Computed values

Si(nPr)Cl3 adsorbed on Si(100)-(2×1), with one Cl on each dimer atom, molecular adsorption, coverage 0.85 nm⁻² | r2SCAN+rVV10 | shortest nonbonded H···Cl distance between adsorbate H and surface Cl: 2.81 Å
atomic H adsorbed on α-cristobalite SiO2(101) with 4.9 Cl per nm², adsorbate density 0.61 nm^-2 | r2SCAN+rVV10 | shortest nonbonded H···Cl distance between adsorbate H and surface Cl: 3.22 Å